amorphous Al3O3N, reaction Al-O + NH3 → Al-NH2 + H-O of one molecule with one Al-O bond, at one 1.78 Å bond picked for a low transition state and for a low product, with the attacked Al bonded to 4 O and 1 N, and the leaving O to 3 Al at angles of 131° and 134° to the bond, with the molecule beside it, before it reacts by r2SCAN+rVV10 (remark: a learned potential made the glass; other bonds change too) => leaving-group distance d(Al–O_lg) at the attacked Al 1.78 Å, Al–N distance (attacked atom to the molecule's N) 2.85 Å, distance between the N of the molecule and the transferred H 1.03 Å, O···H distance (leaving atom to transferred atom) 2.31 Å
amorphous LaAlO3, reaction Al-O + H2O → Al-OH + H-O of one molecule with one Al-O bond, at one 1.75 Å bond picked as typical, with the attacked Al bonded to 4 O, and the leaving O to 2 Al and 2 La at angles of 85°, 121° and 126° to the bond, with the molecule beside it, before it reacts by r2SCAN+rVV10 (remark: a learned potential made the glass; other bonds change too) => leaving-group distance d(Al–O_lg) at the attacked Al 1.77 Å, Al–O distance (attacked atom to the molecule's O) 2.98 Å, distance between the O of the molecule and the transferred H 1.00 Å, O···H distance (leaving atom to transferred atom) 1.50 Å